First-principles data

A neutral gold-site vacancy in Nb2Ru2Au (P4/mbm) (30 atoms/cell) was studied in HSE06 hybrid DFT, where its density of states within about 0.4 eV of the Fermi energy equals 0.472 states/eV per atom.
Within MS1, a neutral magnesium-site vacancy in MgFe3C (Pm-3m) (35 atoms/cell) (remark: doubtful: the run may have ended in a false, metastable or unconverged electronic or spin state) is found to have a density of states within about 0.4 eV of the Fermi energy of 0.403 states/eV per atom, a spin polarization near the Fermi level of 14.90 %, a net μ_spin per cell of 17.98 Bohr magnetons and a highest spin moment of any atom of 0.996 Bohr magnetons.
Tellurium-site selenium in Hf3Te (P1) (1 in every 8 substituted) was studied in HSE06 hybrid DFT, where its density of states within about 0.4 eV of the Fermi energy equals 0.479 states/eV per atom.
Within HSE06 hybrid DFT, Ba4Mo2S7O (C2/m) (remark: doubtful: a missing or small moment may come from starting with too little spin, or none) is found to have a density of states within about 0.4 eV of the Fermi energy of 0.307 states/eV per atom.
Within DFT (PBEsol), ordered La2AsTe0.5S0.5 (Imma) is found to have a density of states within about 0.4 eV of the Fermi energy of 0.422 states/eV per atom.
Sulfur-site bismuth (site 2 of 6) in NbWS3Se (P3m1) (1 in every 24 substituted) was studied in BEEF-vdW, where its density of states within about 0.4 eV of the Fermi energy equals 0.459 states/eV per atom.
Cr substituting for Al in V2AlC MAX phase (P63/mmc) (25% Cr) was studied in DFT (PBEsol), where its density of states within about 0.4 eV of the Fermi energy equals 0.577 states/eV per atom.
Within DFT (PBEsol), MgFeIr2 (P4/mmm) is found to have a density of states within about 0.4 eV of the Fermi energy of 0.881 states/eV per atom and a highest spin moment of any atom of 2.035 Bohr magnetons.
Platinum-site magnesium (next to 2 Cu and 10 Pt) in Pt7Cu (Fm-3m) (1 in every 28 substituted) was studied in vdW-DF2, where its density of states within about 0.4 eV of the Fermi energy equals 1.081 states/eV per atom.
Within DFT (PBEsol), a neutral oxygen interstitial in Cd3S2Se (Immm) (30 atoms/cell) is found to have a density of states within about 0.4 eV of the Fermi energy of 0.057 states/eV per atom.
Within WC, A15 Ta3Sn is found to have a density of states within about 0.4 eV of the Fermi energy of 1.025 states/eV per atom.
Within MS-PBEl, palladium-site silver (13-fold site) in Pd3Ge (I4/mcm) (1 in every 24 substituted) is found to have a density of states within about 0.4 eV of the Fermi energy of 0.298 states/eV per atom.
Within DFT (PBEsol), LaCaAu2Ga2 (C2/m) is found to have a density of states within about 0.4 eV of the Fermi energy of 0.641 states/eV per atom.
YRh5SnP2 (P4/mmm) was studied in DFT (PBEsol), where its density of states within about 0.4 eV of the Fermi energy equals 0.421 states/eV per atom.
Within r2SCAN meta-GGA, a neutral aluminum-on-silicon antisite (site 2 of 3) in Co3AlSi5 (P-1) (36 atoms/cell) is found to have a density of states within about 0.4 eV of the Fermi energy of 0.465 states/eV per atom.
Within DFT (PBEsol), a neutral barium-site vacancy in BaYCu2Ge2 (P-3m1) (24 atoms/cell) is found to have a density of states within about 0.4 eV of the Fermi energy of 0.440 states/eV per atom.